{"formula": "hafnium tantalum niobium nitride HfTaNb₂N₄", "sg": "#10", "case": "under an applied pressure of 2.5 GPa", "xc": "revTPSS", "density of states within about 0.2 eV of the Fermi level [states/eV per atom]": 0.389}
{"formula": "ordered NiGe₀.₅Si₀.₅", "sg": "#26", "case": "uniaxial [001] strain of +1%", "xc": "PBE", "density of states within about 0.2 eV of the Fermi level [states/eV per atom]": 0.306, "uniaxial stress, positive in tension [GPa]": 1.728}
{"formula": "cobalt palladium boride Co₃PdB₂", "sg": "#42", "xc": "LDA", "density of states within about 0.2 eV of the Fermi level [states/eV per atom]": 1.198, "spin polarisation near the Fermi level [%]": -52.41, "largest spin moment on one atom [μB]": 0.772}
{"formula": "titanium vanadium silicide Ti₃VSi₄", "sg": "#6", "xc": "PBEsol", "density of states within about 0.2 eV of the Fermi level [states/eV per atom]": 0.539}
{"formula": "B2 YIr", "sg": "Pm-3m", "xc": "r2SCAN", "remark": "doubtful: the k-mesh, or the interpolation on it, may be too coarse", "density of states within about 0.2 eV of the Fermi level [states/eV per atom]": 0.212, "mean Fermi velocity [10⁵ m/s]": 2.303}
{"formula": "Nb2Cr2CN", "sg": "P4mm", "case": "-2.25% biaxial strain in the (001) plane", "xc": "r2SCAN", "density of states within about 0.2 eV of the Fermi level [states/eV per atom]": 0.333, "energy relative to the unstrained cell [meV/atom]": 25.94, "mean in-plane stress, positive in tension [GPa]": -17.26}
{"formula": "cobalt platinum silicide Co₃PtSi₄", "sg": "#146", "case": "under +1.2% shear between [0001] and [11̄00]", "xc": "PBEsol", "density of states within about 0.2 eV of the Fermi level [states/eV per atom]": 0.432, "energy relative to the unstrained cell [meV/atom]": 0.432, "shear stress [GPa]": 0.990}
{"formula": "calcium niobium tin oxide Ca₂NbSnO₆", "sg": "#87", "case": "under an applied pressure of 7.5 GPa", "xc": "r2SCAN", "density of states within about 0.2 eV of the Fermi level [states/eV per atom]": 0.786}
{"formula": "intermetallic Fe₂Ni₃", "sg": "#166", "case": "-0.75% (0001) biaxial strain", "xc": "PBEsol", "density of states within about 0.2 eV of the Fermi level [states/eV per atom]": 1.236, "spin polarisation near the Fermi level [%]": -39.78, "largest spin moment on one atom [μB]": 2.339, "energy relative to the unstrained cell [meV/atom]": 1.884, "mean in-plane stress, positive in tension [GPa]": -2.932}
{"formula": "WHfS₃Te", "sg": "#156", "case": "under an applied pressure of 1.5 GPa", "xc": "LDA", "density of states within about 0.2 eV of the Fermi level [states/eV per atom]": 0.420}
{"formula": "Pb₂Cd₂SeTe₃", "sg": "#47", "xc": "PBE", "remark": "doubtful", "density of states within about 0.2 eV of the Fermi level [states/eV per atom]": 0.212}
{"formula": "TaNbVN3", "sg": "P3m1", "xc": "PBE", "density of states within about 0.2 eV of the Fermi level [states/eV per atom]": 0.127}
{"formula": "Ag₂PNS₄", "sg": "#8", "case": "+1.6% (001) biaxial strain", "xc": "LDA", "density of states within about 0.2 eV of the Fermi level [states/eV per atom]": 0.411, "energy relative to the unstrained cell [meV/atom]": 0.438, "mean in-plane stress, positive in tension [GPa]": 0.267}
{"formula": "intermetallic TiMoAl₂", "sg": "#123", "xc": "PBE", "density of states within about 0.2 eV of the Fermi level [states/eV per atom]": 0.786, "Drude plasma energy (mean over directions) [eV]": 4.216, "Drude plasma energy (in the basal plane) [eV]": 3.690, "Drude plasma energy (along c) [eV]": 5.107, "resistivity times mean free path, ρλ (mean over directions) [10⁻¹⁶ Ω m²]": 12.71, "resistivity times mean free path, ρλ (in the basal plane) [10⁻¹⁶ Ω m²]": 14.56}
{"formula": "Pd₃Ru₃GeSi₂", "sg": "#174", "case": "keeping the Pd₃Ni₃GeSi₂ lattice", "xc": "PBEsol", "density of states within about 0.2 eV of the Fermi level [states/eV per atom]": 0.879}
{"formula": "SrCoOSe", "sg": "Cmcm", "xc": "PBEsol", "density of states within about 0.2 eV of the Fermi level [states/eV per atom]": 0.650, "spin polarisation near the Fermi level [%]": -38.54, "largest spin moment on one atom [μB]": 2.044}
{"formula": "hafnium zirconium niobium nitride HfZrNbN₃", "sg": "#44", "case": "[100] axis strained by +2%, remaining dimensions unchanged", "xc": "LAK", "density of states within about 0.2 eV of the Fermi level [states/eV per atom]": 0.301}
{"formula": "tin arsenide Sn₃As₂", "sg": "#224", "case": "under an applied pressure of 0.5 GPa", "xc": "WC", "remark": "doubtful: the k-mesh, or the interpolation on it, may be too coarse", "density of states within about 0.2 eV of the Fermi level [states/eV per atom]": 0.273}
{"formula": "MoSi₃C₄", "sg": "#156", "case": "under +3% shear between [112̄0] and [11̄00]", "xc": "LDA", "density of states within about 0.2 eV of the Fermi level [states/eV per atom]": 0.265}
{"formula": "intermetallic Ni₂CuAl₂", "sg": "#156", "xc": "r2SCAN", "density of states within about 0.2 eV of the Fermi level [states/eV per atom]": 0.544}
{"formula": "scandium nickel telluride Sc₆NiTe₂", "sg": "#189", "case": "uniaxial [112̄0] strain of -2.4%", "xc": "PBEsol", "density of states within about 0.2 eV of the Fermi level [states/eV per atom]": 1.179, "energy relative to the unstrained cell [meV/atom]": 2.143, "uniaxial stress, positive in tension [GPa]": -1.955}
{"formula": "beta-ditantalum nitride", "case": "uniaxial [0001] strain of -1.2%", "xc": "PBE", "density of states within about 0.2 eV of the Fermi level [states/eV per atom]": 0.351, "uniaxial stress, positive in tension [GPa]": -4.009}
{"formula": "hcp germanium", "xc": "PBEsol", "density of states within about 0.2 eV of the Fermi level [states/eV per atom]": 0.421}
{"formula": "CSi₃", "sg": "#156", "xc": "LDA", "density of states within about 0.2 eV of the Fermi level [states/eV per atom]": 0.227, "mean Fermi velocity [10⁵ m/s]": 5.495}
{"formula": "GaGeSbTe4", "sg": "I-4m2", "xc": "r2SCAN", "density of states within about 0.2 eV of the Fermi level [states/eV per atom]": 0.419}
{"formula": "tellurium", "sg": "#221", "case": "R3̄m starting geometry", "xc": "LDA (VWN)", "density of states within about 0.2 eV of the Fermi level [states/eV per atom]": 0.601, "mean Fermi velocity [10⁵ m/s]": 15.37}
{"formula": "intermetallic CoMn", "sg": "#221", "xc": "PBE", "density of states within about 0.2 eV of the Fermi level [states/eV per atom]": 0.874, "mean Fermi velocity [10⁵ m/s]": 2.976, "spin polarisation near the Fermi level [%]": 83.32, "largest spin moment on one atom [μB]": 2.747}
{"formula": "tantalum germanide TaGe", "sg": "#216", "xc": "PBEsol", "density of states within about 0.2 eV of the Fermi level [states/eV per atom]": 0.805, "mean Fermi velocity [10⁵ m/s]": 3.912}
{"formula": "MoBiI", "sg": "P-6m2", "xc": "r2SCAN", "density of states within about 0.2 eV of the Fermi level [states/eV per atom]": 1.103}
{"formula": "nickel zinc sulfide NiZnS₂", "sg": "#12", "xc": "PBEsol", "remark": "doubtful", "density of states within about 0.2 eV of the Fermi level [states/eV per atom]": 0.166}
{"formula": "intermetallic MoRe", "sg": "#221", "case": "under an applied pressure of 16 GPa", "xc": "PBE", "density of states within about 0.2 eV of the Fermi level [states/eV per atom]": 0.908, "mean Fermi velocity [10⁵ m/s]": 6.448, "enthalpy relative to the P3m1 structure [meV/atom]": -110.8}
{"formula": "molybdenum chromium carbide MoCrC₂", "sg": "#164", "xc": "PBE", "density of states within about 0.2 eV of the Fermi level [states/eV per atom]": 0.472, "mean Fermi velocity [10⁵ m/s]": 2.936}